DFT results

Q: What does transition-state theory on r2SCAN+rVV10 give for the reaction InMe3 → InMe2* + Me* (InMe3 = trimethylindium) at a full inhibitor layer of aniline (bound by aniline → C6H6N* + ½ H2; 4.5 per nm²), less one molecule per cell, on TiN (100), bare (1.78 nm² cell, gas at 10 Pa) (remark: not checked against measurements; its electronic state is in doubt; the product can fall back, so it assumes a further step that takes 1 s; with estimated vibrations)?
A: The log10 of the net rate per site in s⁻¹, ignoring competing reactions (150 °C) is -11.1, the log10 of the net rate per site in s⁻¹, ignoring competing reactions (250 °C) is -11.7 and the log10 of the net rate per site in s⁻¹, ignoring competing reactions (350 °C) is -12.1.

Task: estimate the transition-state theory on ωB97M-V//r2SCAN+rVV10 result for the reaction O-H* + Hf(NMe2)4 → O-Hf(NMe2)3* + HNMe2 (Hf(NMe2)4 = tetrakis(dimethylamido)hafnium) at a full inhibitor layer of FC6H4NH2 (bound by FC6H4NH2 + OH* → C6H5NF* + H2O; 3.3 per nm²), less one molecule per cell, on amorphous HfO2 with 6.7 OH/nm² (1.19 nm² cell, gas at 10 Pa) (remark: not checked against measurements; one patch of a glass that a learned potential made; with estimated vibrations).
Answer: log10 of the net rate per site in s⁻¹, ignoring competing reactions (150 °C) 0.4, log10 of the net rate per site in s⁻¹, ignoring competing reactions (250 °C) -0.8 and log10 of the net rate per site in s⁻¹, ignoring competing reactions (350 °C) -1.6